{"formula": "monoclinic MgZn5S3Te3", "sg": "No. 6", "case": "substitutional gallium on the zinc site (Ga_Zn) (site 2 of 5), 1-in-10 replacement", "xc": "LDA", "remark": "doubtful: it includes the strain energy of another functional's geometry", "substitution energy E_sub [eV]": 0.94}
{"formula": "cubic Cs2AgYCl6", "sg": "No. 225", "case": "substitutional cerium on the yttrium site (Ce_Y), 1-in-4 replacement", "xc": "PBEsol", "remark": "doubtful", "substitution energy E_sub [eV]": 0.77}
{"formula": "trigonal TaMoS3Se", "sg": "No. 156", "case": "substitutional bismuth on the sulfur site (Bi_S) (site 1 of 3), 1-in-12 replacement", "xc": "r2SCAN+rVV10", "remark": "doubtful: it includes the strain energy of another functional's geometry", "substitution energy E_sub [eV]": 2.57}
{"formula": "rhombohedral Li2TaNbO6", "sg": "No. 146", "case": "substitutional tungsten on the niobium site (W_Nb), 1-in-4 replacement", "xc": "PBEsol", "remark": "doubtful", "substitution energy E_sub [eV]": 2.75}
{"formula": "β-Si3N4", "case": "substitutional germanium on the silicon site (Ge_Si), 1-in-12 replacement", "xc": "PBE", "substitution energy E_sub [eV]": 2.50}
{"formula": "orthorhombic MnTe", "sg": "No. 63", "case": "substitutional iodine on the tellurium site (I_Te), 1-in-16 replacement", "xc": "PBEsol", "substitution energy E_sub [eV]": 0.29}
{"formula": "rock-salt YSb", "sg": "No. 225", "case": "substitutional titanium on the yttrium site (Ti_Y), 1-in-16 replacement", "xc": "PBE", "remark": "doubtful: it includes the strain energy of another functional's geometry", "substitution energy E_sub [eV]": 2.27}
{"formula": "monoclinic SnGeSiN4", "sg": "No. 6", "case": "substitutional antimony on the tin site (Sb_Sn) (site 1 of 2), 1-in-4 replacement", "xc": "r2SCAN", "substitution energy E_sub [eV]": 1.89}
{"formula": "monoclinic Ga3Al2P3As2", "sg": "No. 8", "case": "substitutional germanium on the aluminum site (Ge_Al) (next to 1 As and 3 P), 1-in-6 replacement", "xc": "PBEsol", "substitution energy E_sub [eV]": 1.84}
{"formula": "tetragonal HfZrSi2O8", "sg": "No. 119", "case": "substitutional antimony on the silicon site (Sb_Si) (site 1 of 2), 1-in-6 replacement", "xc": "PBEsol", "substitution energy E_sub [eV]": 7.33}
{"formula": "tetragonal ordered Sc0.75Al0.25N", "sg": "No. 139", "case": "substitutional zirconium on the scandium site (Zr_Sc) (site 2 of 2), 1-in-12 replacement", "xc": "PBE", "substitution energy E_sub [eV]": 0.10}
{"formula": "hexagonal ordered Ge1.5Si1.5N4", "sg": "No. 174", "case": "substitutional oxygen on the nitrogen site (O_N) (next to 2 Ge and 1 Si), 1-in-16 replacement", "xc": "r2SCAN", "remark": "doubtful: it includes the strain energy of another functional's geometry", "substitution energy E_sub [eV]": 0.15}
{"formula": "ScCd3", "sg": "P63/mmc", "case": "Mn substituting for Sc, 1 in 6", "xc": "PBE", "remark": "doubtful: it includes the strain energy of another functional's geometry", "substitution energy E_sub [eV]": 1.73}
{"formula": "trigonal In2GaP3", "sg": "No. 156", "case": "substitutional magnesium on the indium site (Mg_In) (site 2 of 2), 1-in-8 replacement", "xc": "PET-OMat-S (machine-learned potential)", "substitution energy E_sub [eV]": -0.05}
{"formula": "trigonal PbSn2SSe2", "sg": "No. 156", "case": "substitutional indium on the lead site (In_Pb), 1-in-4 replacement", "xc": "r2SCAN", "remark": "doubtful", "substitution energy E_sub [eV]": 0.43}
{"formula": "zinc-blende AlAs", "sg": "No. 216", "case": "substitutional germanium on the arsenic site (Ge_As), 1-in-27 replacement", "xc": "PBE", "substitution energy E_sub [eV]": 1.91}